DFT results

formula	space group	case	functional	result
Pb₂SnS₃	Immm, #71	+1.5% biaxial strain parallel to (010)	HSE12s	calculated Eg^dir 0.373 eV; strain energy Es 5.247 meV/atom; mean in-plane stress σ∥ (positive = tensile) 2.081 GPa
YTlSSe	P-6m2, #187	-	B1WC	calculated Eg^dir 3.106 eV
Ga₂Al₂N₃P	Cmm2, #35	+1.5% biaxial strain parallel to (001)	SCAN	calculated Eg^dir 0.529 eV
KGaC₂O₆	R-3, #148	-	hybrid DFT (HSE06)	calculated Eg^dir 6.657 eV